## InNaO [P4/mmm]
rev-vdW-DF2 results
near-Fermi-level density of states (DOS, window half-width ≈ 0.2 eV): 0.229 states/eV per atom
mean Fermi velocity ⟨vF⟩: 5.569 10⁵ m/s

## 4H-germanium [P63/mmc]
r2SCAN results
remark: without LO-TO splitting
highest optical phonon frequency at Γ: 300 cm⁻¹
experimental value: Ge (diamond, Fd-3m): highest zone-centre phonon = 300.7 cm⁻¹ (single crystal, 298 K, Raman scattering)

## Cu3SbTe4 [Pm-3m]
PBEsol results
remark: without LO-TO splitting
highest optical phonon frequency at Γ: 209 cm⁻¹

## strontium hafnium oxide [P4/mbm]
SCAN results
electron band mass: 0.49 m_0

## CdZnSn2O6 [R3]
PBE results
theoretical energy gap: 0.86 eV

## InGaAlP3 [Cm], -1.5% uniaxial strain along [010]
r2SCAN results
theoretical energy gap: 1.74 eV

## ordered W0.75Mo0.25O3 [Amm2], uniaxial [100] strain of -3%, laterally clamped
HSE06@PBE results
theoretical minimum direct energy gap: 2.007 eV

## cubic SrSnO3 [Pm-3m]
PBE results
theoretical energy gap: 1.42 eV
experimental value: SrSnO3 (perovskite, Pnma): optical gap = 4.06 eV

## In3GaSe3S [P3m1]
PET-OMAD-S+D3(BJ) (machine-learned potential) results
compression modulus: 37 GPa

## CoPtSi2 [P21], +0.75% (010) biaxial strain
PBE results
near-Fermi-level density of states (DOS, window half-width ≈ 0.2 eV): 0.405 states/eV per atom
ΔE vs. the undeformed cell: 0.640 meV/atom
⟨σ∥⟩ (tension positive): 1.086 GPa

## TaNbVN3 [Amm2]
PBEsol results
near-Fermi-level density of states (DOS, window half-width ≈ 0.2 eV): 0.142 states/eV per atom

## Cu8O2SeS [F-43m], -1% biaxial strain in the (001) plane
rev-vdW-DF2 results
orientationally averaged effective hole mass (harmonic average): 0.377 m_0

## Li2NaBi [Fm-3m]
PET-OMAD-S+D3(BJ) (machine-learned potential) results
atomic volume: 19.0 A^3/atom

## CdZnSSe [Pmm2], -1% (010) biaxial strain
Stillinger-Weber (force field) results
atomic volume: 23.4 A^3/atom

## VSiC2 [P3m1]
r2SCAN results
atomic volume: 10.9 A^3/atom

## HfCo2Si [P4/mmm]
LAK results
near-Fermi-level density of states (DOS, window half-width ≈ 0.2 eV): 0.510 states/eV per atom

## ZrSeS [P3m1]
PBE+D3(BJ) results
electron band mass: 0.56 m_0

## ordered In0.5Ga0.5N [P3m1], uniaxial strain ∥ [11-20]: +2%
PBE results
cell parameter a: 3.398 angstrom
lattice parameter c: 16.62 angstrom
mass density: 6.287 g/cc
⟨dNN⟩: 2.030 angstrom
minimum distance from Ga to its nearest neighbors: 1.949 angstrom
d_max from Ga to its first coordination shell: 2.069 angstrom

## Pt3PdGeSi3 [Pm], +1% uniaxial strain along [100]
LDA results
near-Fermi-level density of states (DOS, window half-width ≈ 0.2 eV): 0.236 states/eV per atom
ΔE vs. the undeformed cell: 0.644 meV/atom
tension-positive uniaxial stress: 1.580 GPa

## Ti3Mo3Co7 [R3m], -1.5% (11-20) biaxial strain
EAM (force field) results
ΔE vs. the undeformed cell: 5.333 meV/atom
⟨σ∥⟩ (tension positive): -4.213 GPa

## RuFe2Pt [P4/mmm], -0.5% (001) biaxial strain
PBEsol results
atomic volume: 12.8 A^3/atom

## Pb2ZrSnO6 [I4mm]
PBE results
electron band mass: 0.32 m_0

## Co5Cu3 [Fmm2], -1.5% biaxial strain in the (010) plane
revPBE results
near-Fermi-level density of states (DOS, window half-width ≈ 0.2 eV): 0.902 states/eV per atom
spin polarisation near the Fermi level: -65.19 %
highest spin magnetic moment among all atomic sites: 1.645 Bohr magnetons

## ordered HgSe0.5Te0.5 [P-4m2]
PBE results
remark: doubtful: it includes the strain energy of another functional's geometry
E_form: -0.20 eV per atom